triclinic Ba2Y2Zn3Ag5 (P1) was studied in DFT-r2SCAN, where its average distance between Ag and its 3 nearest neighbours equals 2.747 Å.